Calculated properties

Formula & Space group & System & Functional & Theoretical bandgap energy [eV] \\
\hline
hexagonal SrIr3Al2 & P6/mmm & - & SCAN+rVV10 & 0.00 \\
orthorhombic K2S3 & Cmc21 & +2.4% strain along [100], no Poisson relaxation & MVS & 1.78 \\
RbMgCuTe2 & I-4m2 & - & HSE & 2.60 \\
orthorhombic SbB2NAs2 & Imm2 & at a pressure of 3 GPa & HSE06+D3(BJ) & 0.00 \\
cubic WNiCoCu & F-43m & using the WRhCoCu cell parameters & HSE & 0.00 \\
orthorhombic Ag2PdO2 & Immm & +1% (010) biaxial strain & HSE & 1.12 \\
Fe3Al2Si4 & Cmcm & - & r2SCAN+rVV10 & 0.00 \\
monoclinic Co2Ag2Ir3 & Cm & +0.8% (001) biaxial strain & HISS & 0.00 \\
triclinic C17H10N5O8Te4 & P-1 & - & rMS-RPBEl & 0.82 \\
monoclinic La2Pd3PtAgGa3 & Cm & -1% (001) biaxial strain & GGA-PBEsol & 0.00 \\
monoclinic Ti6AlGa2N3 & C2/m & - & HSE & 0.00 \\
tetragonal HfNi2Al5 & I4/mmm & (001)-plane biaxial strain: -4.5%, cell clamped out of plane & HSE12s & 0.00 \\